Within rev-vdW-DF2//r2SCAN+rVV10, propane adsorbed on hydroxylated α-Al2O3(0001), with 15.3 bridging OH per nm² (adsorbed as the whole molecule, 0.73 per square nanometre) (remark: not checked against measurements) is found to have an adsorption energy (negative if bound) of -0.30 eV.

Within LAK on r2SCAN geometries, an In atom (with a share of the trapped electrons; neighbours O at 2.15, 2.20, 2.31 and 2.42 Å; nearest metal In at 2.81 Å; 1.83 Å from the defect) at an O vacancy (charge 0; the missing O was bonded to 2 In and 2 Zn; nearest metals In at 1.3 Å, In at 1.8 Å, Zn at 2.3 Å, Zn at 2.7 Å and Ga at 3.5 Å) in amorphous 2:1:1 indium-gallium-zinc oxide (remark: such values missed their lab check, which had only other elements; a learned potential made the glass; includes a lasting rearrangement of the glass) is found to have a C_Q (e²qQ/h) of ¹¹⁵In of -285 MHz and an asymmetry ηQ of the quadrupole coupling tensor of 0.57.

One impact of a neutral 4 eV Xe atom on bare Pt(111) slab (incident angle 45° (0° = normal), undeflected path 1.63 Å from one Pt and 1.95 Å from a second, both in the topmost layer, sample at 0 K) was studied in r2SCAN molecular dynamics (remark: one trajectory, not a mean), where its maximum depth d_max of Xe below the topmost host atom (negative above it) equals -1.93 Å, its distance of closest approach between the projectile and any Pt atom equals 2.44 Å and its maximum recoil energy of any Pt target atom equals 0.30 eV.

HfCl4 adsorbed on a full inhibitor layer of trimethoxy(propyl)silane (bound by Si(nPr)(OMe)3 + H* → SiC5H13O2* + CH4O; 2.5 per nm²), less one molecule per cell, on amorphous HfO2 with 6.7 OH/nm² (slab cell with a surface area of 1.19 nm²) was studied in r2SCAN+rVV10 (remark: one patch of a glass that a learned potential made), where its nearest-neighbour distance from the molecule's Cl to surface Hf equals 2.80 Å, its nearest-neighbour distance from the molecule's Hf to surface O equals 2.01 Å, its height of the precursor Hf atom above the topmost heavy atom of the undisturbed layer equals -1.9 Å and its net QTAIM (Bader) charge of the adsorbed species equals -0.13 e.

Within rev-vdW-DF2, NbCl* dissociation to Nb* and Cl* on the Si-terminated NbSi2(10-12) surface (remark: this method puts whole depositions too far uphill; the surface itself rearranges) is found to have a ΔrE for separately adsorbed species of 0.78 eV.

Within optB88-vdW//r2SCAN+rVV10, the reaction SiCl4 → SiCl3* + Cl* (opening one of the surface's Si-O bonds) on dried amorphous SiO2 surface exposing strained Si sites (free OH density 1.4 nm⁻²) (slab cell with a surface area of 1.45 nm²) (remark: not checked against measurements; one patch of a glass that a learned potential made; the slab has a lower form) is found to have a reaction energy from the separated reactants to the adsorbed products of -1.42 eV.

Within RPBE//r2SCAN+rVV10, the reaction Zn(CH3)2(g) → ZnCH3* + CH3* (dissociative adsorption; ZnCH3 goes to the As atom and CH3 to the Ga atom) at a threefold atom at the trench's edge and the dimer atom that it bears (bare Ga and bare As) on clean GaAs(001)-β2(2×4) (2.55 nm² cell) (remark: not checked against measurements) is found to have an adsorption energy before reaction (negative if bound) of 0.31 eV and a reaction energy from separated reactants to product of -0.60 eV.

the gas-phase reaction MoO2Br2 + SiH3OH → MoO(OSiH3)(OH)Br2 (second reactant: a molecular model of a lone silanol, in its smallest model; surface modeled: silica) was studied in ωB97X-D3(BJ), where its entropy change of the reaction at 298 K and 1 bar equals -161.3 J/(mol K) and its reaction zero-point energy change ΔE_ZPE equals 5.2 kJ/mol.

The point defect N_i in cubic ZnTe (F-43m, cubic) was studied in r2SCAN+rVV10 (remark: this charge state isn't settled), where its Q_Bader(N), q = +1 equals -1.14 e.

*BH2F → *BHF + *H over Mo(111) was studied in optB88-vdW//rev-vdW-DF2 (remark: not checked against measurements), where its ΔrE for separately adsorbed species equals -0.12 eV.

Within r2SCAN+rVV10, wurtzite AlN with Mg on 16.7% of the cation sites and V on 8.33% of the cation sites (stress-free, one quasi-random Al36Mg8V4N48 cell) is found to have a mean BEC of Al perpendicular to c of 2.63 e, a mean Z*33 of Al (3 ∥ c) of 2.76 e, a mean BEC of Mg perpendicular to c of 1.83 e, a mean Z*33 of Mg (3 ∥ c) of 2.06 e, a mean BEC of V perpendicular to c of 3.12 e and a mean Z*33 of V (3 ∥ c) of 3.53 e.

In2O3 (Ia-3) with Ga on 6.25% of the In sites (1.9×10²¹ cm⁻³) (periodic array of neutral dopants, site beside 6 O, at the undoped r2SCAN lattice, site symmetry -3, no spin-orbit coupling) was studied in HSE06 on r2SCAN geometries (remark: not checked against measurements; another form is close in energy, and other methods may prefer it), where its dopant-induced VB edge shift (host-core reference) equals 0.034 eV, its remaining spectral weight at the top of the valence band equals 96 %, its VBM weight on Ga equals 0.5 %, its CBM shift upon doping, with host-core alignment equals -0.015 eV, its retained spectral weight at the conduction band minimum (CBM) equals 100 % and its atom-projected weight of Ga at the conduction band edge EC equals 3.5 %.